First-principles data

crystal & case & method & remark & isotropic component of the tin-119 hyperfine tensor [MHz] & anisotropic part (A∥ − a)/2 of the ¹¹⁹Sn hyperfine interaction [MHz] \\
\hline
cassiterite (SnO$_2$) & Rh substituting for Sn (Rh$_{\mathrm{Sn}}$), charge +1, spin 1, about D2h symmetry, nucleus: Sn with 6 O at 2.05 to 2.14 Å, 3.72 Å from the atom with the most spin, mean of 4 alike & PBEsol on HSE06 geometries & the isotropic part lacks core polarization & 15.8 & -0.98 \\